Computed values

Compound & System & Theory & Remark & Result \\
\hline
hydrogen-passivated (2×1) reconstruction of the silicon (001) surface, outside the reaction site & reaction H2O(g) → OH* + H* (dissociative adsorption) at the two atoms of one dimer (bare Si and bare Si), 2.36 nm² cell & RPBE//r2SCAN+rVV10 & r2SCAN+rVV10 missed its lab check on barriers & barrier height referenced to the adsorbed state 0.26 eV; apparent activation energy (TS relative to the separated reactants) -0.09 eV; activation energy for the back reaction 2.13 eV \\
clean germanium (001) 2×1 surface under an equibiaxial in-plane strain of −3.0% & reaction PH3(g) → PH2* + H* (dissociative adsorption) at the two atoms of one dimer (bare Ge and bare Ge), 2.41 nm² cell & rev-vdW-DF2//r2SCAN+rVV10 & r2SCAN+rVV10 missed its lab check on barriers & barrier height referenced to the adsorbed state 0.95 eV; apparent activation energy (TS relative to the separated reactants) 0.12 eV; activation energy for the back reaction 1.28 eV \\
α-cristobalite SiO$_{2}$(101) surface with 4.9 single silanols/nm² & etch step (*O)SiF3 + CH2F2(g) → *OCH2F + SiF4(g) (CH2F2 breaking the last Si-O back bond; once the site has reacted with 2 HF), 1.63 nm² cell & HSE06-D3(BJ)//r2SCAN+rVV10 with a CCSD(T) cluster correction & r2SCAN+rVV10 missed its lab check on barriers & E$_{act}$ (adsorbed reactants → TS) 2.73 eV; E(TS) − E(separated reactants) 2.39 eV; ΔE‡_rev (adsorbed products → TS) 2.83 eV \\
vicinal 4H-SiC(000-1) surface with bilayer steps and H termination & reaction SiH2(g) + H* → SiH3* (insertion in a surface bond) at a surface Si atom at a step's edge, 2.62 nm² cell & r2SCAN+rVV10 & not checked against measurements & barrier height referenced to the adsorbed state 0.18 eV; activation energy for the back reaction 1.60 eV \\